amorphous Si38Sr38B24 oxide was studied in r2SCAN (remark: a learned potential made the glass), where its low-frequency dielectric constant equals 7.55.
Within r2SCAN with HSE06's shift, In2O3–Al2O3–ZrO2–WO3 glass (42.3 mol% In2O3, 20.3 mol% Al2O3, 21.1 mol% ZrO2, 16.3 mol% WO3) (remark: a learned potential made the glass) is found to have a calculated Tauc band gap of 3.69 eV and an index of refraction at 633 nm of 1.991.
Si₂₂.₉B₁₅.₃O₄₈.₂N₁₃.₆ glass was studied in r2SCAN (remark: a learned potential made the glass), where its low-frequency dielectric constant equals 4.43.
Within r2SCAN with HSE06's shift, Hf₂₈.₆Zr₇.₂Si₂.₃O₃₃.₄N₂₈.₅ glass (remark: a learned potential made the glass) is found to have a calculated Tauc band gap of 3.31 eV and an index of refraction at 633 nm of 2.441.
Within r2SCAN, Hf₁₈.₂Y₁₈.₂O₆₃.₆ glass (remark: a learned potential made the glass) is found to have a low-frequency dielectric constant of 20.9.
Within r2SCAN, amorphous Sn53Ga25In22 oxide (remark: a learned potential made the glass) is found to have a low-frequency dielectric constant of 14.1.
Hf₂₀.₉La₁₅Zr₃.₆O₃₈.₇N₂₁.₈ glass was studied in r2SCAN (remark: a learned potential made the glass), where its low-frequency dielectric constant equals 23.2.
germanium-arsenic-selenium glass (17 at.% Ge, 50 at.% As and 33 at.% Se) was studied in r2SCAN with HSE06's shift (remark: a learned potential made the glass), where its index of refraction at 1550 nm equals 3.344.
amorphous Hf31Zr24Mg23Al22 oxide was studied in r2SCAN (remark: a learned potential made the glass), where its low-frequency dielectric constant equals 16.2.
Within r2SCAN, Si₂₄La₈.₇Ti₂.₁O₆₅.₂ glass (remark: a learned potential made the glass) is found to have a calculated E_g including tail states of 4.06 eV.
Si₂₀.₃Na₁₁.₈B₈.₅O₅₉.₃ glass was studied in r2SCAN with HSE06's shift (remark: a learned potential made the glass), where its calculated Tauc band gap equals 6.21 eV and its index of refraction at 633 nm equals 1.471.
Within r2SCAN with HSE06's shift, amorphous Al55La29Nb16 oxide (remark: a learned potential made the glass) is found to have a calculated Tauc band gap of 4.82 eV and an index of refraction at 633 nm of 1.896.
Within r2SCAN, Hf₂₃.₁Ba₁₅.₄O₆₁.₅ glass (remark: a learned potential made the glass) is found to have a low-frequency dielectric constant of 16.3.
In₂₄.₃Sn₁₃.₁O₆₂.₆ glass was studied in r2SCAN+rVV10 (remark: a learned potential made the glass), where its mass density equals 6.733 g cm⁻³, its Young modulus equals 111 GPa, its average cation coordination equals 5.69, its average bond distance equals 2.120 Å and its formation energy equals -1.77 eV atom⁻¹.
amorphous Ge47As14Te31Se8 was studied in r2SCAN with HSE06's shift (remark: a learned potential made the glass; this method failed a lab check: Tauc gap, between like materials), where its calculated Tauc band gap equals 0.464 eV.
Within r2SCAN, amorphous Sn76Zr24 oxide (remark: a learned potential made the glass) is found to have a low-frequency dielectric constant of 17.3.